compound & case & theory & remark & result \\
\hline
low-density a-InGaZnO$_4$ (ρ = 5.24 g/cm³) & O atom (bonded to 2 In and 2 Zn; 3.89 Å from the defect) at interstitial H (charge +1; as a hydroxyl; nearest metals In at 2.6 Å, Zn at 2.6 Å, Ga at 2.7 Å, In at 2.8 Å and Zn at 2.8 Å) & r2SCAN & such values missed their lab check; a learned potential made the glass & NQCC C_Q for ¹⁷O -1.81 MHz; η (EFG) 0.01 \\
amorphous mixed oxide of indium, gallium and zinc in the atomic proportions 3:1:2 & O atom (bonded to 4 In; 2.69 Å from the defect) at interstitial H (charge -1; as a hydroxyl; nearest metals Zn at 2.4 Å, Zn at 2.4 Å, In at 2.6 Å, In at 2.7 Å and In at 2.9 Å) & r2SCAN & such values missed their lab check; a learned potential made the glass; the structure isn't a minimum in HSE06; it may ionize in a larger cell; metals trap two of the electrons, and in HSE06 such forms are almost never as stable as charge +1; includes a lasting rearrangement of the glass & NQCC C_Q for ¹⁷O 2.91 MHz; η (EFG) 0.34 \\
amorphous mixed oxide of indium, gallium and zinc in the atomic proportions 1:1:2 & O atom (bonded to 1 In, 1 Ga and 2 Zn; to 1 In, 1 Ga and 1 Zn without the defect; 3.72 Å from the defect) at an O vacancy holding two H (charge 0; as two H on metals; the missing O was bonded to 2 In and 2 Zn; nearest metals Zn at 2.1 Å, Zn at 2.2 Å, In at 2.2 Å, In at 2.5 Å and Zn at 3.5 Å) & r2SCAN & such values missed their lab check; a learned potential made the glass & NQCC C_Q for ¹⁷O 1.23 MHz; η (EFG) 0.74 \\
non-crystalline Ga$_2$O$_3$ & O atom (bonded to 3 Ga at 1.85 to 1.87 Å), defect-free, quenched sample 4 & r²SCAN with semicore states & such values missed their lab check; a learned potential made the glass & NQCC C_Q for ¹⁷O 6.18 MHz \\
amorphous mixed oxide of indium, gallium and zinc in the atomic proportions 10:1:1 & O atom (bonded to 4 In; 3.98 Å from the defect) at interstitial H (charge -1; as H on metal; nearest metals In at 1.9 Å, In at 2.2 Å, In at 2.5 Å, In at 3.4 Å and In at 3.6 Å) & LAK on r²SCAN geometries & such values missed their lab check; a learned potential made the glass; usually not the lowest form at this charge; includes a lasting rearrangement of the glass & NQCC C_Q for ¹⁷O -3.03 MHz \\